Calculated properties

r2SCAN+SOC predicts that the (110) facet of TiMo₂ (space group I4/mmm) (film thickness 4.4 Å) has a γ_surf of 2.70 J/m².
mBJ predicts that Sb_Po in NaLiPo (space group P4/nmm) (1 of 8 replaced) (remark: doubtful) has a total spin magnetic moment of the cell of 0.333 Bohr magnetons and a largest single-site spin moment (m_max) of 0.094 Bohr magnetons.